According to HSE, Rb2PoBr6 [I4/m] has a cell volume per atom of 39 Å3/atom. According to r²SCAN, the silver calcium lead chloride Ag2CaPbCl6 [R3] has a cell volume per atom of 27 Å3/atom.